First-principles data

LAK on r2SCAN geometries predicts that an H atom (neighbours In at 1.70 Å (which has 3 O); nearest O at 3.18 and 3.24 Å; H at 2.27 Å) at an O vacancy holding two H (charge 0; as two H on metals; the missing O was bonded to 2 In and 1 Ga; nearest metals Ga at 1.9 Å, In at 2.3 Å, In at 2.3 Å, In at 3.5 Å and Zn at 4.0 Å) in reduced-density amorphous InGaZnO4 (ρ = 4.75 g cm⁻³) (remark: such values missed their lab check, which had only other elements; a learned potential made the glass) has a NQCC C_Q for ²H of 0.070 MHz and a quadrupolar asymmetry parameter ηQ of 0.01.